hexagonal Na3Sb in P63/mmc by r²SCAN+rVV10 -> number of 5s electrons per antimony atom in filled states 1.7, VBM-referenced center of mass of the occupied Sb 5s partial DOS -7.87 eV, number of 5p electrons per antimony atom in filled states 4.8, VBM-referenced center of mass of the occupied Sb 5p partial DOS -0.93 eV